DFT results

compound  case  method  remark  atomic moment of vanadium by Hirshfeld analysis [μ_B]  net spin magnetization [μ_B]
V adatom on a free-standing 1T-HfS2 monolayer containing a single top-layer S vacancy  where it lands from below  r²SCAN+rVV10  the spin state depends on the k-mesh  0.83  1
one V atom on free-standing graphene with a divacancy whose 4 rim atoms are replaced by O  at the transition state for passing through  r²SCAN+rVV10  the spin state depends on the k-mesh  3.20  4